Calculations on hcp Ru(11-21) with a flat, clean surface (primitive surface cell) with r2SCAN yield a first-to-second-layer spacing relaxation, Δd12 (contraction negative) of -14.4 %.

With r2SCAN, we obtain for pristine, atomically flat bcc Mo(111) (primitive surface cell) a first-to-second-layer spacing relaxation, Δd12 (contraction negative) of -20.6 %.

Calculations on the clean, flat (100) facet of MnP-structured IrSi with Si termination (cut with its top layer 1.00 Å above the next (Ir) layer, primitive surface cell) with r2SCAN yield a first-to-second-layer spacing relaxation, Δd12 (contraction negative) of -16.4 %.